Calculated properties

Ta2WMo2 (space group Fmm2), (010) surface, 6.8 Å film / PBEsol / surface energy 3.10 J/m²
Sr8N4O(001) surface (space group #216), 16.2 Å film / r²SCAN / surface energy 0.48 J/m²
Ta4WRu(110) surface (space group #123), 9.0 Å film / r²SCAN / surface energy 2.92 J/m²
Ti3MoCo2Si3 (space group Amm2), (010) surface, 21.5 Å film / SevenNet-l3i5 (machine-learned potential) / surface energy 2.23 J/m²
Cu2Al3 (space group P-3m1), (11-20) surface, 8.2 Å film / r²SCAN / surface energy 1.10 J/m²
ZrMo2B4(010) surface (space group #71), 8.2 Å film / HSE06 (remark: doubtful: it includes the strain energy of another functional's geometry) / surface energy 3.75 J/m²
Ir5Rh(110) surface (space group #38), 4.6 Å film / BLYP (remark: doubtful: it includes the strain energy of another functional's geometry) / surface energy 2.10 J/m²
NbPd2(100) surface (space group #139), 6.7 Å film / mBEEF (remark: doubtful: it includes the strain energy of another functional's geometry) / surface energy 2.35 J/m²